Simulation summary

Task: estimate the r²SCAN+D3(BJ) result for Bi2SSe2 [R-3m].
Answer: calculated bandgap energy 0.61 eV

Q: What does LDA give for orthorhombic Hf$_{3}$Ag$_{2}$AuZn$_{6}$ [Immm, #71]?
A: The average DOS within approximately ±0.4 eV of the Fermi level is 0.420 states/eV per atom.

Task: estimate the r2SCAN result for rhombohedral Cd$_{2}$Zn$_{5}$S$_{5}$Te$_{2}$ [R3m, #160] (remark: without LO-TO splitting).
Answer: ω$_{max}$(Γ) 331 1/cm

Task: estimate the r2SCAN result for rhombohedral CaGa$_{4}$P$_{4}$S [R3m, #160].
Answer: average volume per atom 22.0 Å3/atom